ideal fcc Cu crystal, pulled normal to (320) at 0 K with the lateral lattice held and no shear, in its smallest cell, which allows no slip by DFT-PBEsol (remark: not checked against measurements) -> ideal tensile strength (the highest normal stress) 23.1 GPa
W in Im-3m, no. 229, ordered substitutional alloy with Zr occupying 1/16 of the W sites, neutral W15Zr cell of symmetry Pm-3m, in tension along [100], other stresses relaxed by DFT-PBEsol (remark: not checked against measurements; earlier instabilities weren't tested) -> ideal tensile strength (first peak of the true stress) 28.9 GPa, engineering tensile strain at the peak stress 15 %, change in the ideal tensile strength from the pure host's -3.0 %